a Si dangling bond back-bonded to three Si atoms near the interface of a Si(001)/SiO₂/Al₂O₃ stack (0.7 Å deep in Si, interface 4, bottom Si(001)/SiO₂ interface) was studied in r²SCAN (remark: one site in one model; the same calculation in HSE06 failed its lab check), where its defect effective U parameter centered on charge state 0 equals 0.84 eV.
O at the Σ27 (115)[1-10] symmetric tilt grain boundary in fcc Cu (interstitial, 3.01 solute atoms per nm²) was studied in PBEsol + Landauer transport (remark: the same calculation in r2SCAN missed its lab check on pure metals' clean boundaries; may depend on the cell's size; may not be converged), where its change in specific resistance relative to the clean grain boundary equals 0.236 fΩ m², its Sharvin-corrected specific resistance equals 0.357 fΩ m², its 1 − T̄ (T̄ = mean electron transmission probability) equals 28.8 % and its conductance per area from the Landauer formula equals 0.8062 ×10¹⁵ S/m².
the surface reaction SiI₂CH₃* → SiICH₃* + I* on the Si-terminated PtSi(011) surface (axes b < a < c) was studied in r²SCAN+rVV10//rev-vdW-DF2 (remark: not checked against measurements), where its ΔE_r (each adsorbed species calculated separately) equals -0.50 eV.
The reaction Si2H6(g) + Cl* → SiH3* + SiH3Cl(g) (exchange with a surface group; the two bonds swap partners) at a surface Si atom on Cl-covered Si(110) (1.25 nm² cell) was studied in r²SCAN+rVV10 (remark: includes the strain of a crowded layer), where its length of the newly formed Si-Si bond in the product equals 2.40 Å.
Within r²SCAN on r²SCAN+rVV10 geometries, a free-standing (001) film of 6 cation layers cut from brookite (Pbca) TiO2 (indexed on a 9.2 × 5.4 × 5.1 Å cell, with 1 H2O taken up on each face per 50 Å² cell) (remark: not checked against measurements; sensitive to the arrangement of H) is found to have a magnitude of the vacuum-level step across the film of 0.00 eV.
a freestanding (-111)-oriented monoclinic Hf₀.₅Zr₀.₅O₂ (P21/c) thin film with a thickness of 5 cation layers (alternating Hf and Zr planes, 4 O adsorbed as peroxide on each surface per 44 Å² cell) was studied in r²SCAN+rVV10 (remark: not checked against measurements), where its surface energy σ (mean of both faces, relative to the crystal and free O2 at 0 K) equals 2.25 J/m2, its energy with respect to the bulk monoclinic (P21/c) phase and isolated O₂ at 0 K equals 617.9 meV per cation, its reaction energy per O added to the bare film as a peroxide from O₂ (negative if favourable) equals 0.565 eV, its magnitude of the vacuum-level step across the film equals 0.05 eV and its Δ(E_vac − E_VBM) relative to the bare film (bulk VBM, mean of the two faces) equals 1.66 eV.
the dissociation of adsorbed CH₃C(CH)CH₃ into adsorbed CH₃C(C)CH₃ and H on W(110) was studied in harmonic transition-state theory on optB88-vdW//rev-vdW-DF2 (remark: the same calculation in rev-vdW-DF2 missed its lab check on barriers), where its log10 k_f(200 °C) in s⁻¹ equals 10.7, its log10 k_f(300 °C) in s⁻¹ equals 11.2, its log10 k_f(400 °C) in s⁻¹ equals 11.6 and its log10 of the reverse reaction rate per site in s⁻¹ at unit coverages and 300 °C equals 5.4.
Within optB88-vdW//r²SCAN+rVV10, the reaction RuO4 → RuO3* + O* at a full inhibitor layer of 3-hexyne (bound by hexyne → C6H9* + ½ H2; 3.2 per nm²), less one molecule per cell, on bare ruthenium(0001) (1.57 nm² periodic slab model) (remark: not checked against measurements; from a constrained structure, not a true saddle) is found to have an energy of the transition state with respect to the separated reactants of -3.03 eV, a transition-state energy relative to the adsorbed state of 0.41 eV and a ΔE_TS, inhibited minus uninhibited surface, each at its best site of 1.53 eV.